First-principles data

A surface N atom (bonded to 2 H and Si, and to B of the adsorbate; donating an H bond to N; level with the adsorbate-free surface's top heavy atom) beside intact adsorbed BH3 on β-Si₃N₄(0001) slab terminated by 6.0 NH₂ and 6.0 NH per square nanometer of surface (coverage 0.67 per nm²) was studied in PBEsol ΔSCF on r²SCAN+rVV10 geometries (remark: its lab check passed, but had no case like this), where its EB(N 1s) (adsorbate-free surface E_vac = 0, calibrated to one experimental line) equals 403.31 eV and its N 1s CLS relative to the substrate component equals 2.76 eV.